DFT results

## Fe4Ge6Zr (space group I-42m)
r2SCAN results
remark: The state that began with all its spins parallel has lost its moments, and lies 16 meV per spin above this order in r2SCAN, which is far less than parallel spins do in the model. So its spins don't follow the model, and none of these values can be relied on
mean spins by Hirshfeld partitioning (Fe): 1.05 μB

## CoZn2Zr (space group Cmcm)
r2SCAN results
mean spins by Hirshfeld partitioning (Co): 0.99 μB

## ScTi2V (space group P4/mmm)
r2SCAN results
mean spins by Hirshfeld partitioning (V): 1.73 μB

## Co6Sc12Si (space group Im-3)
r2SCAN results
mean spins by Hirshfeld partitioning (Co): 0.63 μB

## Sc2Co2Ge (space group Immm)
r2SCAN results
mean spins by Hirshfeld partitioning (Co): 0.96 μB

## CoCu2Sc4 (space group Cmmm)
r2SCAN results
mean spins by Hirshfeld partitioning (Co): 1.05 μB

## Sc8CoPt2 (space group C2/m)
r2SCAN results
mean spins by Hirshfeld partitioning (Co): 1.08 μB

## Ti2CrGe2 (space group P4/mbm)
r2SCAN results
mean spins by Hirshfeld partitioning (Cr): 2.59 μB

## Ti2Co2Sn (space group R-3m)
r2SCAN results
mean spins by Hirshfeld partitioning (Co): 1.28 μB

## Bi2FeSc6 (space group P-62m)
r2SCAN results
mean spins by Hirshfeld partitioning (Fe): 2.21 μB

## V2CrB2 (space group P4/mbm)
r2SCAN results
mean spins by Hirshfeld partitioning (Cr): 0.69 μB

## Pt6Rh2V (space group C2/m)
r2SCAN results
mean spins by Hirshfeld partitioning (V): 0.84 μB

## ZrFeZn4 (space group F-43m)
r2SCAN results
mean spins by Hirshfeld partitioning (Fe): 2.47 μB

## VNiRh2 (space group P4/mmm)
r2SCAN results
mean spins by Hirshfeld partitioning (V): 0.49 μB

## Ni2P2V (space group P-3m1)
r2SCAN results
mean spins by Hirshfeld partitioning (V): 1.23 μB

## Co2YZr2 (space group I4/mmm)
r2SCAN results
remark: The state that began with all its spins parallel has lost its moments, and lies 2.8 meV per spin above this order in r2SCAN, which is far less than parallel spins do in the model. So its spins don't follow the model, and none of these values can be relied on
mean spins by Hirshfeld partitioning (Co): 0.56 μB